Calculated properties

Formula & Symmetry & Method & avg. distance from Lu to its 6 NNs [angstrom] \\
\hline
LuTaO$_{4}$ (lutetium tantalate) & C2/m & r2SCAN & 2.226 \\
LuAlTa$_{2}$O$_{8}$ & Immm & PBEsol & 2.173 \\